Computed values

PBEsol gives GaIn2As3(110) (C2221) (film thickness 11.3 Å) an ionization energy of 4.68 eV.
HSE06+D3 predicts that an isolated sheet of Zr2Hf3S8Te2 (Cm) (1 layer thick) has an ionization energy of 5.51 eV.
rVV10 predicts that a sheet of Al2Se5 (C2/m) (1 layer) has an ionization energy of 5.56 eV.
rev-vdW-DF2 predicts that MgBa2H6(111) (Fm-3m) (film thickness 13.8 Å) has an ionization energy of 3.98 eV.
PBEsol predicts that KH2N(100) (P21212) (film thickness 9.2 Å) has an ionization energy of 3.35 eV.
HSE06 predicts that an isolated sheet of PtHf2Se3Te3 has an ionization energy of 5.27 eV.
LDA predicts that the (100) surface of CoPS (Pca21) (10.7 Å film) has an ionization energy of 5.18 eV.
vdW-DF-cx predicts that In2STe2(100) (Imm2) (film thickness 8.7 Å) has an ionization energy of 5.58 eV.
HSEsol predicts that an isolated sheet of Sn3TiS2Se6 has an ionization energy of 6.46 eV.
N12-SX gives an isolated sheet of PtHf4S10 (C2/m) (1 layer thick) an ionization energy of 6.81 eV.
r²SCAN+D3(BJ)-ATM predicts that an isolated sheet of InGeS3 has an ionization energy of 5.88 eV.
HSEsol gives the O_S defect in a sheet of BiSF (8.33% O-doped) (remark: doubtful) an ionization energy of 7.64 eV.